* CaPtGa$_5$ (P4/mmm): DFT-r2SCAN G 40 GPa, Young's modulus E 101 GPa
* Y$_3$MoO$_6$ (R$\bar{3}$): r2SCAN+U G 61 GPa, Young's modulus E 162 GPa
* Fe$_7$Ti$_3$O$_{15}$ (P$\bar{1}$): r2SCAN+U G 74 GPa, Young's modulus E 196 GPa
* TlSc$_4$S$_3$ (P6$_3$/mmc): DFT-r2SCAN G 51 GPa, Young's modulus E 129 GPa
* Ir$_4$BeGa$_3$ (P4/mmm): DFT-r2SCAN G 105 GPa, Young's modulus E 277 GPa
* LaZn$_3$Ge (Cmcm): r2SCAN+rVV10 G 49 GPa, Young's modulus E 123 GPa
* Rh$_3$Te$_8$ (R$\bar{3}$): r2SCAN+rVV10 G 50 GPa, Young's modulus E 121 GPa
* BaRhSb$_2$ (Cmcm): DFT-PBEsol G 31 GPa, Young's modulus E 82 GPa
* Pd6PtZn2 (P42/mnm): DFT-r2SCAN G 51 GPa, Young's modulus E 139 GPa
* TiAg$_2$ (P4/nmm): DFT-r2SCAN G 30 GPa, Young's modulus E 83 GPa
* Ga3W(NO2)4(NO3)16 (P1): r2SCAN+rVV10 G 8 GPa, Young's modulus E 20 GPa
* C$_5$N$_4$ (R3c): r2SCAN+rVV10 G 9 GPa, Young's modulus E 22 GPa
* TaMo2 (I4/mmm): DFT-r2SCAN G 116 GPa, Young's modulus E 301 GPa
* Cs2ZrGe3O9 (P63/m): DFT-r2SCAN G 40 GPa, Young's modulus E 98 GPa
* Ta$_2$NbC$_2$ (R$\bar{3}$m): DFT-PBEsol G 170 GPa, Young's modulus E 425 GPa
* TlNi3S3 (R-3): DFT-r2SCAN G 21 GPa, Young's modulus E 57 GPa